DFT results

compound & space group & theory & remark & result \\
\hline
In5AuCa & P4/mmm, #123 & r2SCAN & metallic, and in good metals electrons carry most of the heat & Pugh's ratio B/G 3.52; longitudinal speed of sound 3.07 km s⁻¹; transverse acoustic velocity 1.39 km s⁻¹; Debye velocity 1.57 km s⁻¹; Debye characteristic temperature 160 K; amorphous limit of the lattice thermal conductivity 0.38 W/m-K \\
SnCd2GeAs4 & I-4, #82 & r2SCAN+rVV10 & - & main component V_zz of the EFG tensor at Sn -0.23 ×10²¹ V/m²; η_Q(Sn) 0.00; main component V_zz of the EFG tensor at Ge 0.32 ×10²¹ V/m²; η_Q(Ge) 0.00; Ge quadrupolar coupling magnitude 1.49 MHz; highest nuclear quadrupole resonance frequency of germanium 0.249 MHz \\
Ba2Fe(BO3)2 & P-1 & r2SCAN+U & - & main component V_zz of the EFG tensor at Ba 14.7 ×10²¹ V/m²; η_Q(Ba) 0.16; Ba quadrupolar coupling magnitude 83.6 MHz; highest nuclear quadrupole resonance frequency of barium 42.0 MHz; main component V_zz of the EFG tensor at Fe 14.4 ×10²¹ V/m²; η_Q(Fe) 0.36 \\
ZnSi23 & Pm-3n, #223 & r2SCAN & - & main component V_zz of the EFG tensor at Zn 0.00 ×10²¹ V/m² \\
AmMn4LaCa2O12 & Pm, #6 & r2SCAN+U & - & density of states at the Fermi level with spin-orbit coupling 0.27 per eV per atom \\
Pt5MnGe & P4/mmm, #123 & r2SCAN & - & reflectivity at 450 nm 61 %; reflectivity at 550 nm 60 %; reflectivity at 633 nm 62 %; reflectivity at 650 nm 61 % \\
SnZr2Tl2Se6 & C2/m, #12 & HSE06 & - & theoretical lowest direct bandgap 1.81 eV; theoretical SOC-corrected band gap 1.44 eV; theoretical smallest same-k valence-to-conduction gap with SOC 1.77 eV \\
Mn4LaP12 & Im-3, #204 & r2SCAN & - & ε′(633 nm) 18; ε″(633 nm) 11 \\